DFT results

r2SCAN predicts that Ca on Ga's site next to Sn on Ga's site in beta-Ga2O3 (C2/m) (charge 0, on the Ga site with 6 O at 1.94 to 2.07 Å) (remark: such values missed their lab check, which had only other elements) has an initial-state Ga 2p core-level binding energy shift relative to the pristine crystal for an atom 2.7 Å from the defect center of -0.03 eV, an initial-state Ga 2p core-level binding energy shift relative to the pristine crystal for an atom 2.8 Å from the defect center of 0.02 eV, an initial-state Ga 2p core-level binding-energy shift relative to the perfect crystal (single atom 4.1 Å from the defect center, lower value of the 2 inequivalent sites at that distance) of -0.22 eV and an initial-state ΔEB(Ga 2p) w.r.t. perfect crystal (one atom at r = 4.1 Å from defect center, higher-valued of 2 site types at this r) of 0.16 eV.